DFT results

compound  space group  theory  result  experimental value
monoclinic Ho2 O6 Rb3 Tm1  C2/m  DFT (r2SCAN)  volume 17 Å³ per atom  -
tetragonal La2 P4 Rh3 Ti1  P-4m2  DFT (r2SCAN)  wavelength of the dip in R(λ) 670 nm; reflectivity at the bottom of the spectral dip 44 %  -
orthorhombic Cs1 P1 Pb1 S4  Pnma  r2SCAN+rVV10  electric field gradient Vzz at P 0.66 ×10²¹ V/m²; P quadrupolar asymmetry parameter ηQ 0.91  -
orthorhombic Ag1 Cu2 I4 Rb1  I222  r2SCAN+rVV10  energy above the hull (EAH) 71 meV/atom; cohesive energy of the solid 2.79 eV/atom; D_calc 4.93 g/cm3; formation energy with SOC -0.514 eV/atom  -
Sc2Zr  C2/c  DFT (r2SCAN)  net spin moment 0.0 μB/atom  -
monoclinic K2 Sn1 Te4 Zr1  P2/m  r2SCAN+rVV10  Zr 4d projected DOS at the Fermi level (states/eV per Zr atom) 0.21; Sn 5s projected DOS at the Fermi level (states/eV per Sn atom) 0.029; Sn 5p projected DOS at the Fermi level (states/eV per Sn atom) 0.002; Te 5s projected DOS at the Fermi level (states/eV per Te atom) 0.001; Te 5p projected DOS at the Fermi level (states/eV per Te atom) 0.023  -
orthorhombic Fe1 Ni1  Pmma  DFT (r2SCAN)  saturation magnetization 1.87 T; spin polarisation at the Fermi level -47 %  Fe1 Ni1 (Fm-3m): saturation magnetisation = 1.6 T (300 K, saturation flux density, quasi-static)
tetragonal Cu1 Pt4 Sc5  P4/mmm  DFT (r2SCAN)  density of states at the Fermi level with spin-orbit coupling 0.50 per eV per atom; cohesive energy with SOC 5.54 eV/atom  -
triclinic In4 O12 Sn3  P-1  DFT (r2SCAN)  energy separation ΔE to the next valence band 0.01 eV  -
olivine LiScGeO4  -  hybrid DFT (HSE06)  calculated smallest valence-to-conduction band separation at the same k-point 5.96 eV; calculated fundamental gap including spin–orbit effects 5.96 eV  -
orthorhombic Ac1 Fr1 Mn1 Se3  Cmcm  r2SCAN+rVV10  avg. Bader charge (Fr) 0.81 e; avg. Bader charge (Mn) 1.04 e; avg. Bader charge (Ac) 1.99 e; avg. Bader charge (Se) -1.28 e  -
rhombohedral Cl8 Co2 Sn1 Tl1  R-3  r2SCAN+U+rVV10  nearest-neighbour bond length d(Co–Cl) 2.20 Å; nearest-neighbour bond length d(Sn–Cl) 2.61 Å; nearest-neighbour bond length d(Tl–Cl) 3.57 Å  -
Nb3TeCl7  P-3m1  r2SCAN+rVV10 shifted to the HSE06 gap  calculated excess of the optical onset over the energy gap 0.02 eV; optical absorption edge at 10 μm⁻¹ (direct transitions only) 1.66 eV; coefficient of direct absorption for 589 nm light 0.24 per μm; ideal solar cell efficiency for a 0.5 μm thick absorber with direct absorption only 23.6 %  -
orthorhombic K2 Np2 O7  Imma  DFT (r2SCAN)  splitting between the top valence band and the next same-spin band 0.00 eV; absolute energy difference between the majority- and minority-spin VBMs 0.14 eV  -
tetragonal Br1 I1 Np2 O2  P4mm  r2SCAN+rVV10  electron effective mass 1.70 mₑ  -
orthorhombic Ga1 Mg2 N4 Ta1  Pmn2_1  DFT (r2SCAN)  energy separation ΔE to the next valence band 0.00 eV  -